{"compound": "A-type La₂O₃", "system": "vanadium substitutional on La, total magnetization (μB): 1 for q = +1, 2 for q = 0", "method": "DFT-r2SCAN", "remark": "the host also self-traps holes; such barriers missed their lab check, and real ones can be far lower", "Marcus barrier height for hole trapping at the defect with charge 0 [eV]": 0.39}
{"compound": "CH3O adsorbed on Ru(0001) precovered with 1.9 chd per nm²", "system": "1.59 nm² cell, chd: 1,3-cyclohexadiene", "method": "rev-vdW-DF2", "remark": "this method missed its lab check on clean surfaces", "formation energy relative to CH₄(g), H₂O(g) and H₂(g) [eV]": 0.51}
{"compound": "AlCl₂I* → AlCl₂* + I* on the Al-terminated NiAl(100) surface", "method": "r2SCAN+rVV10//rev-vdW-DF2", "remark": "the same calculation in rev-vdW-DF2 missed its lab check", "Ea from the adsorbed reactant [eV]": 0.22, "transition-state level on the energy profile, with the gas-phase reactant as zero [eV]": -2.85}
{"compound": "(0001) surface of β-Si₃N₄ bearing 6.0 NH₂ and 6.0 NH per square nanometer", "system": "band of the antisymmetric N-H stretch of weakly hydrogen-bonded NH2 bonded to Hf and Si (the higher in wavenumber of 2 such; one mode per cell) at the reacting site before the step N-HfCl(NH2)2* + NH3 → N-Hf(NH2)3* + HCl (earlier: HfCl4 binds at N-H and loses Cl as HCl, then NH3 replaces the grafted group's Cl with NH2, releasing HCl (twice)), cell covering 1.5 square nanometres", "method": "DFT-PBEsol", "d_avg of the bonds involved in the stretching mode [Å]": 1.022}
{"compound": "a-InGaZnO (In:Ga:Zn = 1:3:6)", "system": "Zn atom (with a share of the trapped electrons; neighbours O at 2.02, 2.02 and 2.08 Å; nearest metal Ga at 2.46 Å; 1.74 Å from the defect) at an O vacancy (charge 0; the missing O was bonded to 1 Ga and 3 Zn; nearest metals Ga at 1.4 Å, Zn at 1.7 Å, Zn at 1.8 Å, Zn at 2.5 Å and Zn at 3.5 Å)", "method": "DFT-r2SCAN", "remark": "a learned potential made the glass", "sphere-projected s population difference for the same atom (defective minus defect-free)": 0.07}
{"compound": "rhombohedral LaAlO3", "space_group": "R-3c", "system": "interstitial Zn", "method": "DFT-HSE06", "remark": "a lower state may be missing; this method missed its lab check on levels", "zero-phonon transition energy for hole capture by the q = +1 defect [eV]": 4.31, "reorganization energy for hole capture by the q = +1 defect [eV]": 0.92, "average phonon energy for hole capture in charge state +1 [meV]": 56, "S (Huang–Rhys, lower bound) for h⁺ capture at q = +1": 16.2, "classical barrier for nonradiative hole capture in charge state +1 [eV]": 3.16, "photoluminescence peak energy for radiative recombination of a valence-band hole with the defect in charge state +1 [eV]": 3.40}
{"compound": "β-Ga2O3", "space_group": "C2/m", "system": "Re on Ga's site, on the Ga site with 6 O neighbours at a mean 2.00 Å, net spin 1 μB at charge +3 and 2 μB at charge +2", "method": "DD-r2SCAN", "remark": "the carrier changes its orbital on the way; from an extrapolated curve; such barriers missed their lab check, and real ones can be far lower", "classical electron capture barrier at charge +3 from the configuration coordinate diagram [eV]": 2.01}
{"compound": "a-InGaZnO (In:Ga:Zn = 5:1:6)", "system": "O atom (neighbours Zn at 1.94 Å (which has 3 O), Zn at 1.97 Å (4 O), Zn at 1.99 Å (3 O), Zn at 2.03 Å (4 O); 2.61 Å from the defect) at an O vacancy (charge 0; the missing O was bonded to 2 In and 2 Zn; nearest metals In at 1.7 Å, Zn at 1.7 Å, In at 2.4 Å, Zn at 2.7 Å and Zn at 3.1 Å)", "method": "HSE06 ΔSCF on r2SCAN geometries", "remark": "not checked against measurements; a learned potential made the glass", "XPS chemical shift ΔEb of the O 1s level relative to its mean in the defect-free film [eV]": 0.36}
{"compound": "a-InGaZnO (In:Ga:Zn = 5:1:3)", "system": "Zn atom (bonded to 5 O; 3.78 Å from the defect) at interstitial H (charge -1; as H on metal; nearest metals Zn at 1.7 Å, In at 1.9 Å, Zn at 2.6 Å, In at 3.2 Å and In at 3.3 Å)", "method": "DFT-r2SCAN", "remark": "such values missed their lab check; a learned potential made the glass; usually not the lowest form at this charge; includes a lasting rearrangement of the glass", "⁶⁷Zn quadrupolar coupling constant C_Q [MHz]": -7.4, "EFG asymmetry parameter η": 0.62}
{"compound": "zinc-blende Si₀.₅Ge₀.₅", "system": "vanadium at an interstitial site, an ordered alloy, charge +1, spin 2, about Td symmetry, nucleus: Si with 4 Ge at 2.40 Å, 4.62 Å from the atom with the most spin, mean of 12 alike", "method": "DD-PBE0 on HSE06 geometries", "remark": "the ground state is unsure; a mean over unlike nuclei or directions", "net spin within the atom's Voronoi cell [electrons]": 0.006}
{"compound": "wurtzite AlN", "space_group": "P63mc", "system": "Re on Al's site, charge -1, spin 5/2, about C3v symmetry, nucleus: N with 3 Al at 1.85 Å and 1 Re at 2.09 Å, 2.09 Å from the atom with the most spin", "method": "DD-PBE0 on HSE06 geometries", "¹⁴N Fermi contact hyperfine constant [MHz]": -0.43, "dipolar hyperfine coupling T of ¹⁴N (A∥ = A_iso + 2T) [MHz]": -0.64, "e²Qq/h (¹⁴N) [MHz]": 0.83, "net spin within the atom's Voronoi cell [electrons]": 0.195}
{"compound": "a-InGaZnO₄", "system": "Zn atom (neighbours O at 1.89, 1.91 and 2.05 Å; H at 1.82 Å; nearest metal Zn at 3.17 Å; 1.82 Å from the defect) at an O vacancy with one H 2.7 Å away (charge 0; as H on metal; the missing O was bonded to 1 In, 1 Ga and 1 Zn; the metals nearest to the vacant site are In at 2.0 Å, Zn at 2.1 Å, Zn at 2.3 Å, Zn at 3.1 Å and In at 3.2 Å)", "method": "LAK on r2SCAN geometries", "remark": "not checked against measurements; a learned potential made the glass; the structure isn't a minimum in HSE06; it may ionize in a larger cell; the isotropic part lacks core polarization; this form is never the stable one in HSE06", "isotropic ⁶⁷Zn hyperfine coupling constant [MHz]": 8.9, "smallest-magnitude ⁶⁷Zn A-tensor principal component [MHz]": 6.4, "intermediate-magnitude ⁶⁷Zn A-tensor principal component [MHz]": 7.2, "⁶⁷Zn hyperfine tensor eigenvalue of greatest magnitude [MHz]": 13.0}
{"compound": "IrAl₃", "space_group": "P6₃/mmc, No. 194", "system": "structure type Na₃As, tensile axis ∥ [101̄0], other σij = 0", "method": "DFT-PBEsol", "remark": "past the peak, where the crystal may have given way", "true stress at 12.2% tensile strain [GPa]": 6.77}
{"compound": "clean TiN(100)", "system": "ordered monolayer of the amine C4H11N (R-NH2 → RNH2*, R = butyl), coverage 3.74 molecules nm⁻², 1 per surface cell", "method": "BEEF-vdW on rev-vdW-DF2 geometries", "remark": "not checked against measurements", "reaction energy per molecule relative to the uncoated surface and gas-phase molecules (negative = favorable) [eV]": -0.74, "bare-substrate work function [eV]": 3.15}
{"compound": "La-doped HfO₂/SiO₂/Si(001)", "system": "Si dangling bond (backed by two Si and one O) with added F (charge 0; 0.1 Å into the amorphous SiO2 from the Si/SiO2 interface at the channel's upper face; nearest its centre are Si at 0.8 Å, F at 0.8 Å and O at 2.0 Å) in a stack", "method": "PBEsol on HSE06 geometries", "remark": "atoms' shifts narrowly missed their lab check; one small model of the interface", "mean defect-induced chemical shift of the silicon 2p binding energy (initial state, 2 atoms at 4.1 Å from the defect centre) [eV]": 0.01, "mean defect-induced chemical shift of the silicon 2p binding energy (initial state, 2 atoms at 4.3 Å from the defect centre) [eV]": 0.02, "initial-state contribution to the defect-induced O 1s binding-energy shift of an atom 4.7 Å from the defect's center [eV]": -0.01}
{"compound": "diamond cubic Si", "space_group": "Fd-3m", "system": "In on Si's site next to Te on Si's site, charge 0, spin 1/2, about C3v symmetry", "method": "r2SCAN on HSE06 geometries", "remark": "the cell is far too small for this state", "total spin population on the In atoms [electrons]": 0.01, "total spin population on the Si atoms [electrons]": 0.97, "total spin population on the Te atoms [electrons]": 0.02}